Within ωB97X-V, the reactant complex of the gas-phase ligand exchange ReCl5 + Si2H6 → ReHCl4 + SiH3SiH2Cl (triplet) is found to have a r_Re–Cl (bond cleaved in the reaction) of 2.32 Å, a Mayer bond order for the rhenium–chlorine bond that undergoes cleavage in the reaction of 0.99, a r_Si–H (bond cleaved in the reaction) of 1.54 Å, a Mayer bond order for the silicon–hydrogen bond that undergoes cleavage in the reaction of 0.61, a Re–H distance (bond formed in the reaction) of 1.96 Å and a Mayer bond order (MBO) of the Re–H bond created during the reaction of 0.29.
gaseous ReCl4 was studied in PBE0-D3(BJ) (remark: a ground state's spin is unsure), where its R(Re-Cl), central atom-ligand equals 2.228 Å, its intrinsic atomic orbital (IAO) charge of the central Re atom equals 1.15 e and its atoms-in-molecules (AIM) charge of the central Re atom equals 1.74 e.
gaseous ReCl4⁻ (quintet, anion of: rhenium tetrachloride) was studied in ωB97X-D3(BJ), where its center-to-ligand Re-Cl separation equals 2.337 Å, its narrowest Cl–Re–Cl angle equals 90 ° and its max. bond angle Cl-Re-Cl equals 173 °.
Within PBE0-D3(BJ), gaseous ReCl6 (remark: spin-orbit coupling is treated only roughly) is found to have a R(Re-Cl), central atom-ligand of 2.269 Å, an intrinsic atomic orbital (IAO) charge of the central Re atom of 1.32 e and an atoms-in-molecules (AIM) charge of the central Re atom of 2.24 e.